DFT results

compound	space group	case	method	remark	result
Sn₄GeSi₇	Pm	-2% biaxial strain in the (001) plane	GGA-PBEsol	-	a-axis lattice constant 6.990 Å; unit-cell parameter b 4.043 Å; c-axis lattice parameter 10.10 Å; mass per unit volume 4.328 g/cm^3; mean NN distance 2.407 Å; minimum distance from Ge to its nearest neighbors 2.410 Å
GeSi₄C₅	R3m	at 2.5 GPa	GGA-PBEsol	-	volumetric strain -1.626 %
SrPbTi2O6	P4/mmm	-1% biaxial strain in the (001) plane	vdW-DF-cx	doubtful	electron band mass 0.61 m_0
PbLa₂TiO₆ (lead lanthanum titanium oxide)	R3̄	-	GGA-PBEsol	-	harmonic mean of the directional hole effective masses 0.813 m_0
Hf3TiCN3	P4mm	-	rSCAN	-	density of states N(E) averaged over approximately EF ± 0.2 eV 0.309 states/eV per atom
Ru-Ni-Ag compound RuNiAg₂	P4/mmm	-	RPBE	-	total magnetic moment per atom 0.51 μ_B/atom
BaCaW₂O₈ (barium calcium tungsten oxide)	I4̄	-0.5% biaxial strain in the (001) plane	GGA-PBEsol	-	average volume per atom 14.6 Å³ per atom
GeSi₂N₄	P2₁/m	at 10 GPa	vdW-DF-C09	-	harmonic mean of the directional hole effective masses 1.049 m_0
Sc3B5N8	P3m1	-	GGA-PBEsol	-	density of states N(E) averaged over approximately EF ± 0.4 eV 0.276 states/eV per atom
HfSn₃Se₈ (hafnium tin selenide)	Cmmm	at 1 GPa	GGA-PBEsol	doubtful: the average over energy may be far from the value at the Fermi level itself, and can even change the other way	density of states N(E) averaged over approximately EF ± 0.4 eV 0.357 states/eV per atom
K₂CoF₅ (potassium cobalt fluoride)	C2/m	-	PBE+U	-	maximum atom-resolved spin moment 3.230 μ_B
La3Ti2N3O4	I-4m2	-	GGA-PBE	-	harmonic mean of the directional hole effective masses 0.610 m_0